Simulation summary

hybrid DFT (HSE06) predicts that Nb_Hf near the a-HfO2/a-SiO2 interface (0.2 Å into the amorphous HfO2 from interface 2, at a site bonded to 7 O) (remark: one site in one model; a metastable level; the glass itself may hold the carrier; not converged with the cell's size; this method missed its lab check) has a -1/-2 trap level above the valence band edge of amorphous HfO2 of 4.74 eV, an Ec − E(-1/-2), amorphous HfO2 of 0.81 eV, a -1/-2 trap level above the valence band edge of amorphous SiO2 of 5.21 eV and an Ec − E(-1/-2), amorphous SiO2 of 2.26 eV.
a mean-field microkinetic model on rev-vdW-DF2 (worse than guessing on published processes) predicts that thermal atomic layer deposition of W on W(110) from WOF4 and SiH(CH3)3, with WOF4 dosed first (doses: 10 Pa for 2 s then 100 Pa for 10 s, with 5 s purges) (remark: this model missed its lab check; saturation is unsure, as dense layers rebuild the surface; no growth of W, with solid C favoured; that may be false, as this functional puts deposition too far uphill; not yet steady) has a net per-cycle W growth at 200 °C of 0.00 atoms/nm².
optB88-vdW//rev-vdW-DF2 predicts that Ir(CH2CHCH2)3(ads) → Ir(CH2CHCH2)2(ads) + CH2CHCH2(ads) on O-covered Ir(211), initial O coverage 7.7 atoms nm⁻² (1.82 nm² cell) (remark: the same calculation in rev-vdW-DF2 missed its lab check on clean surfaces' barriers; it binds differently on the clean surface) has a ΔΔE_TS (covered − clean, each vs. gas phase) of 3.81 eV.
r2SCAN ΔSCF predicts that Cl on C's site next to Si on C's site in 4H-SiC (space group P63mc) (4H polytype, charge +3, on the C site with 4 Si at 1.89 Å, atom: Cl with 4 Si at 2.24 to 2.38 Å, part of the defect) (remark: such values missed their lab check, which had only other elements) has a Cl 2p binding energy minus that of chlorine substituting for carbon in charge state +3 of -0.13 eV, an initial-state contribution to the Cl 2p core-level shift relative to substitutional Cl on the C site in charge state +3 of -0.09 eV and a final-state screening term in ΔEB(Cl 2p) relative to Cl_C(q = +3) of -0.04 eV.